First-principles data

We ran BEEF-vdW on rev-vdW-DF2 geometries on an ordered monolayer of the phosphonic acid C11H26NO3P (R-PO(OH)2 → RPO3H* + ½ H2, R = 11-aminoundecyl) on pristine (100) face of TiN (coverage 3.74 molecules nm⁻², 1 per surface cell) (remark: not checked against measurements) and found that its grafting energy per molecule from the vapour onto the ungrafted surface (favourable when negative) is -3.36 eV and its φ (uncoated substrate) is 3.15 eV.
We ran r²SCAN on the P_Si substitutional defect at the (114) symmetric [1-10]-tilt grain boundary in C11b MoSi<sub>2</sub> (Si substitutional site, 2.0 Å off the boundary plane, 1 solute/0.81 nm²) (remark: not checked against measurements) and found that its segregation energy from substitutional solution in the MoSi<sub>2</sub> bulk (negative when the solute is bound) is -0.39 eV.
We ran PBEsol (partly with r2SCAN force constants) + T-matrix and Boltzmann transport on Cr on Zn's site in wurtzite ZnO [P63mc] (charge +2, 2 unpaired electrons, no free-carrier scattering, 1e20 defects/cm³, averaged over directions) (remark: the same calculation in r2SCAN missed its lab check on dopants that give free carriers; the defect's scattering is probably a little low; leaves out scattering by the defect's spin or reorientation) and found that its lattice thermal conductivity at 300 K with defect scattering from force-constant changes only is 35.6 W/m-K.
When MoOCl<sub>4</sub>* dissociation to MoOCl<sub>3</sub>* + Cl* on B/Mo(321) with 16.2 B atoms/nm² (lateral cell area: 1.11 nm²) is calculated with optB88-vdW//rev-vdW-DF2 (remark: the same calculation in rev-vdW-DF2 missed its lab check on clean surfaces' barriers; it may split as it lands; the search may have missed a lower arrangement of the layer), the forward barrier E<sub>a</sub>,fwd, referenced to the adsorbed reactant is 0.00 eV.
When an O atom (bonded to 2 In and 1 Ga; 2.60 Å from the defect) at an O vacancy (charge 0; the missing O was bonded to 3 Ga; nearest metals Ga at 1.4 Å, Ga at 1.9 Å, Ga at 2.3 Å, In at 3.4 Å and Ga at 3.7 Å) in amorphous In-Ga-O with In:Ga = 1:1 is calculated with r²SCAN (remark: such values missed their lab check; a learned potential made the glass; the sign means little, as η is near 1), the C_Q(¹⁷O) is 4.72 MHz and the quadrupolar asymmetry parameter η<sub>Q</sub> is 0.90.
We ran r2SCAN+rVV10 on polar o-Hf<sub>0.5</sub>Zr<sub>0.5</sub>O<sub>2</sub> co-doped on the cation sublattice with Zn (6.25%) and W (6.25%) (σ = 0, Hf<sub>14</sub>Zr<sub>14</sub>Zn<sub>2</sub>W<sub>2</sub>O<sub>64</sub> SQS (one configuration), lowest path found for P reversal of 32 f.u., no constraint on the path) and found that its volume per cation at the transition state is 33.33 Å^3 and its computed energy band gap (at the transition state) is 3.20 eV.
When a F atom occupying an O lattice site adjacent to a N atom occupying an O lattice site (FO–NO) in monoclinic ZrO<sub>2</sub> (charge +1, spin 1/2, on the O site with 3 Zr at a mean 2.09 Å and the O site with 3 Zr at a mean 2.09 Å, about C1 symmetry, nucleus: Zr with 5 O at 2.05 to 2.22 Å, 1 N at 2.13 Å and 1 F at 2.35 Å, 2.13 Å from the atom with the most spin) is calculated with PBEsol on HSE06 geometries (remark: this charge is never the stable one; the sign means little, as η is near 1), the quadrupole interaction constant eQV_zz/h for zirconium-91 is -40.5 MHz.
We ran harmonic transition-state theory on RPBE//rev-vdW-DF2 on the reaction SiH<sub>4</sub>* → SiH<sub>3</sub>* + H* on Si-terminated NiSi<sub>2</sub>(111) precovered with 1.7 PF<sub>3</sub> per nm² (lateral cell area: 1.15 nm²) and found that its base-10 logarithm of the reaction probability per incident gas molecule at 300 °C, if not blocked by the layer is -10.3.
When a Si atom (bonded to 4 Si at 2.37 to 2.40 Å; 6.7 Å from the defect's centre; 1.6 Å into the Si from the Si/SiO2 interface at the channel's upper face) at interstitial H (charge -1; 2.7 Å into the amorphous SiO2 from the SiO2/ZrO2 interface nearest the channel's upper face) in a stack of ZrO2/SiO2 on Si(001) is calculated with HSE06 ΔSCF (remark: atoms' shifts narrowly missed their lab check; one small model of the interface; the frozen core made Si's shifts 12% too large in test molecules), the E<sub>B</sub>(Si 2p, with defect) − E<sub>B</sub>(Si 2p, same atom without defect) is -0.03 eV.
When the reaction Al(N(CH3)2)(iPr-amd)* → Al(iPr-amd)* + N(CH3)2* on Al/Cu-terminated θ-CuAl2(101) (iPr-amd: N,N'-diisopropylacetamidinate) is calculated with r2SCAN+rVV10//rev-vdW-DF2 (remark: the same calculation in rev-vdW-DF2 missed its lab check), the forward barrier E<sub>a</sub>,fwd, referenced to the adsorbed reactant is 0.84 eV.
When a vanadium atom occupying a Si lattice site in sinoite (Si<sub>2</sub>N<sub>2</sub>O) (charge -2, spin 3/2, about C1 symmetry, nucleus: V with 1 O at 1.92 Å and 3 N at 2.04 to 2.05 Å, part of the defect and with the most spin) is calculated with DD-PBE0 on HSE06 geometries, the spin-up minus spin-down electron count in the atom's Voronoi cell is 2.639 electrons.
We ran r²SCAN on an O atom (neighbours Ga at 1.85 Å (which has 4 O), Ga at 2.01 Å (5 O), In at 2.04 Å (6 O)) in amorphous mixed oxide of indium, gallium and zinc in the atomic proportions 1:4:1 (pristine, quenched model 7) (remark: not checked against measurements; a learned potential made the glass) and found that its initial-state oxygen 1s core-electron binding energy minus its mean value in the film without defects is -0.36 eV.
We ran HSEsol on a Mg atom occupying an Al lattice site adjacent to a Ti atom occupying an Al lattice site (MgAl–TiAl) in AlN (global-minimum configuration found for each charge state) (remark: not checked against measurements) and found that its relaxation volume in charge state 0 is 6.8 Å^3, its slope of the defect formation energy versus biaxial strain in the (001) plane (tensile positive) for charge state 0 is -190 meV/% and its strain derivative of the defect formation energy under uniaxial tension along [100], charge state 0 is -67 meV/%.
We ran HSE06 at r2SCAN's lattice on a N atom occupying an O lattice site adjacent to an Y atom occupying a Hf lattice site (NO–YHf) in HfZrO<sub>4</sub> [#7] (polar orthorhombic phase, Hf and Zr in alternate (001) planes, charge 0, at a 3-fold site of O, C1 symmetry, local vibrational mode: the only one, an asymmetric O-N-Zr stretch) (remark: its lab check passed, but had no case like this; may lie within the host's longitudinal optical band) and found that its harmonic frequency ω is 886 1/cm.
We ran DD-r2SCAN on a N atom occupying an O lattice site adjacent to a Ta atom occupying a Hf lattice site (NO–TaHf) in m-HfO<sub>2</sub> (at the O site with 4 Hf neighbors (average distance 2.20 Å), spin moment 1 μB in the +1 charge state and 0 μB in the 0 charge state, with the +1 charge state in a metastable structure) (remark: one charge is never the lowest (negative U); such barriers missed their lab check, and real ones can be far lower) and found that its classical electron-capture energy barrier from the crossing of the configuration-coordinate curves, initial charge +1 is 2.34 eV and its Marcus electron-capture barrier, q = +1 is 2.46 eV.
We ran r²SCAN on Y_Pd in a-Pd<sub>80</sub>Si<sub>20</sub> (averaged over the different sites) (remark: a learned potential made the glass) and found that its Q<sub>B</sub>(Y) is 1.74 e, its Bader volume of Y is 13.2 Å^3, its local moment on the Y atom is 0 Bohr magnetons and its d<sub>NN</sub> of Y is 2.76 angstrom.
We ran r²SCAN on an In atom (neighbours O at 2.08, 2.16, 2.21, 2.25, 2.25 and 2.35 Å; nearest metal Ga at 3.09 Å; 4.0 Å from the defect) at an O vacancy with one H 2.1 Å away (charge 0; as H on metal; the missing O was bonded to 2 In and 1 Zn; the metals nearest to the vacant site are In at 2.1 Å, In at 2.1 Å, Zn at 2.4 Å, Zn at 3.6 Å and Zn at 3.6 Å) in amorphous InGaZnO4 of low density (5.53 g/cm³) (remark: not checked against measurements; a learned potential made the glass; the structure isn't a minimum in HSE06; it may ionize in a larger cell; this method's Ga and In couplings were 30 to 70% too small in two measured radicals; the isotropic part lacks core polarization; this form is never the stable one in HSE06) and found that its isotropic hyperfine constant A<sub>iso</sub> of ¹¹⁵In is 73.0 MHz, its ¹¹⁵In HFCC (smallest-magnitude principal component) is 72.7 MHz, its principal hyperfine parameter A<sub>ii</sub> of ¹¹⁵In (second largest in magnitude) is 73.0 MHz and its largest-magnitude principal value of the ¹¹⁵In hyperfine tensor is 73.2 MHz.
When the water-solvated [Cr(C<sub>2</sub>O<sub>4</sub>)(OH)(H<sub>2</sub>O)<sub>3</sub>] complex (octahedral, quartet, ligand bound by 2 carboxyl O; ligand, in any protonation state: oxalate) is calculated with B3LYP-D4/C-PCM with no outer waters, the max. harmonic vib. freq. is 3807 1/cm.
When aniline adsorbed on Si(111), with one OH on each top Si atom (molecular adsorption, coverage 0.87 nm⁻²) is calculated with r2SCAN+rVV10 (remark: an idealized termination), the Bader net charge on the adsorbed molecule or its fragments is 0.08 e and the vacuum level shift ΔE<sub>vac</sub> due to adsorption is -0.25 eV.
When the reaction Al(EtCp)(CH3)* → Al(EtCp)* + CH3* on Al-terminated NiAl(100) is calculated with harmonic transition-state theory on rev-vdW-DF2 (remark: this method missed its lab check on barriers; an adsorbate's ring lies on the surface, and has nearly left its metal), the log10(k<sub>f</sub>/s⁻¹) at 200 °C is 5.6, the log10(k<sub>f</sub>/s⁻¹) at 300 °C is 6.9, the log10(k<sub>f</sub>/s⁻¹) at 400 °C is 7.7 and the log10(k<sub>rev</sub>/s⁻¹) at 300 °C, per site at unit coverages is 3.7.
We ran optB86b-vdW on r2SCAN geometries on Os migration by the vacancy mechanism in RuTi [Pm-3m] (on Ru's site, paired with a vacancy of Ru) (remark: the same calculation in r2SCAN missed its lab check) and found that its extrinsic diffusion activation energy (fixed vacancy concentration) is 4.88 eV.
We ran r²SCAN on an O atom (bonded to 5 Zn; to 4 Zn without the defect; 3.56 Å from the defect) at an O vacancy (charge +2; the missing O was bonded to 4 Zn; nearest metals Zn at 2.3 Å, Zn at 2.4 Å, Zn at 2.6 Å, Zn at 3.3 Å and Zn at 3.4 Å) in amorphous Ga-Zn-O with Ga:Zn = 1:5 (remark: such values missed their lab check; a learned potential made the glass) and found that its C_Q(¹⁷O) is 2.51 MHz and its quadrupolar asymmetry parameter η<sub>Q</sub> is 0.36.
When the aqueous cleavage of the Si-N bond of the silicon oxynitride cluster model Si(OSiH<sub>3</sub>)<sub>2</sub>(NH<sub>2</sub>)-NHSiH<sub>3</sub> by HF with H<sub>3</sub>PO<sub>4</sub> (3 additional explicit water molecules, 1 M preassociated etchant, associative pathway) is calculated with r2SCAN-D4/SMD//B3LYP-D4 (remark: this method missed its lab check; the change with temperature is unreliable; probably overstates the barrier, as another protonated group would leave first; ωB97M-V's Si-N barriers are far below those from measured etch rates), the log10 of the Eyring rate constant per bond (s⁻¹) at 80 °C and 1 M preassociated etchant is 2.6 and the log10 of the Eyring rate constant per bond (s⁻¹) at 160 °C and 1 M preassociated etchant is 4.7.
We ran PBEsol on HSE06 geometries on a B atom occupying a Ga lattice site adjacent to a Fe atom occupying a Ga lattice site (BGa–FeGa) in GaN (charge 0, spin 5/2, about C1 symmetry, nucleus: Ga with 4 N at 1.95 to 1.96 Å, 3.21 Å from the atom with the most spin) and found that its ⁶⁹Ga nuclear quadrupole coupling eQV_zz/h is 3.78 MHz and its spin-up minus spin-down electron count in the atom's Voronoi cell is 0.013 electrons.
We ran r2SCAN+rVV10 on the added Hf atom (originally bonded to 6 F) carrying 1 CO on HfF<sub>4</sub>(100) plus one HfF<sub>4</sub> unit (A = 1.52 nm² per surface cell) and found that its q<sub>Bader</sub>(Hf) is 2.86 e, its total Bader charge of the ligands is 0.07 e, its outward relaxation of the Hf atom is 0.11 angstrom, its d<sub>min</sub>(Hf–surface) is 2.06 angstrom and its number of remaining Hf–surface bonds is 4.
We ran harmonic transition-state theory on RPBE//rev-vdW-DF2 on the reaction SiN(CH3)2* → N(CH3)2* + Si* on Ru/Si-terminated CsCl-type RuSi(110) precovered with 6.2 C per nm² (lateral cell area: 0.97 nm²) (remark: the surface itself rearranges; the saddle has no imaginary mode on a rigid slab; the layer rearranges into a higher form than its reference, and a lower one may exist; may include a further rebuilding of the surface; the barrier may be too low, as DFT didn't follow the whole path; the saddle is mainly another motion than the bond's breaking) and found that its log10(k<sub>rev</sub>/s⁻¹) at 300 °C, per site at unit coverages is 1.5.
We ran r²SCAN on a Si dangling bond (backed by two Si and one Ge, a model of the Pb1 centre) near the interface of SiO<sub>2</sub> layer on Si<sub>0.75</sub>Ge<sub>0.25</sub>(001) strained to match silicon in-plane (1.0 Å into the Si0.75Ge0.25 from interface 1, total charge 0, reaction: Si-H + HCl → Si-Cl + H2) (remark: one path at one site in one model; not checked against measurements) and found that its E(initial) w.r.t. isolated passivated site (q = 0) + gas-phase HCl is 0.62 eV, its E(TS) w.r.t. isolated passivated site (q = 0) + gas-phase HCl is 1.75 eV, its final-state energy relative to the isolated neutral passivated site and gas-phase HCl is 0.83 eV and its ΔE of reaction, isolated reactants to isolated products is 0.06 eV.
When wurtzite-structure Al<sub>0.67</sub>Sc<sub>0.33</sub>N containing 2.08 at.% zinc and 2.08 at.% silicon relative to total cations (σ = 0, Al<sub>30</sub>Sc<sub>16</sub>SiZnN<sub>48</sub> SQS (one configuration), homogeneous P reversal, wurtzite → h-BN-like → inverted wurtzite) is calculated with r²SCAN (remark: not checked against measurements), the energy barrier to polarisation reversal, ΔE<sub>b</sub> is 96.4 meV per formula unit, the relative energy of the reversed state (initial state = 0, dopants not redistributed) is 7.5 meV per formula unit and the P<sub>s</sub> along c (ΔP/2) is 112.2 μC/cm2.
We ran DD-r2SCAN on a Hg atom occupying a Ti lattice site (HgTi) in rutile TiO<sub>2</sub> (overall spin moment 1 μB when the defect charge is +1, 0 μB when it is 0) (remark: one charge is never the lowest (negative U); depends on the cell's size) and found that its mass-weighted atomic displacement between the relaxed +1 and 0 charge states is 2.11 amu^½ Å and its maximum ionic displacement between the +1 and 0 charge states is 0.14 angstrom.
When Ag on Ga's site in zinc-blende GaAs [F-43m] (charge -1, spin 1/2, about C1 symmetry, nucleus: Ag with 4 As at 2.51 to 2.55 Å, part of the defect, 2.55 Å from the atom with the most spin) is calculated with HSE06 (remark: transition-metal guests' couplings missed their lab check; sensitive to the k-mesh; the orbital term is left out, and may be large), the anisotropic ¹⁰⁷Ag hyperfine constant b (A<sub>∥</sub> = a + 2b) is -11.7 MHz.
When single Y atom on unsupported 1H-phase MoSe<sub>2</sub> monolayer with one substitutional O at an upper-face Se site (adatom arriving from the upper side, at its relaxed position) is calculated with r2SCAN+rVV10, the Q<sub>B</sub>(Y) is 1.67 e, the Hirshfeld magnetic moment of Y is 0.49 Bohr magnetons, the net magnetic moment (spin) is 3 Bohr magnetons, the minimum Y–O distance is 2.03 angstrom, the minimum Y–Se distance is 2.81 angstrom and the minimum Y–Mo distance is 3.19 angstrom.
When one triplet O2 molecule in Ga<sub>2</sub>O<sub>3</sub> in the amorphous state (at one cell's bottleneck, in a ring of 5 Ga and 5 O atoms, centred 1.44 Å from the nearest atom of the undisturbed glass, closest contact O to Ga 2.17 Å) is calculated with r2SCAN+rVV10 (remark: a learned potential made the glass; bonds of the glass change; the search can miss sites where the gas takes an electron or reacts; the gas is partly an ion, which semilocal DFT favours), the site-to-site jump distance across the barrier is 3.1 angstrom, the largest shift in position of a glass atom from before to after the hop is 1.1 angstrom, the E<sub>TS</sub> − E(shallower site) for that single hop at coarser settings is 0.22 eV and the diffusion barrier of that individual hop from its more stable site, with coarser settings is 1.47 eV.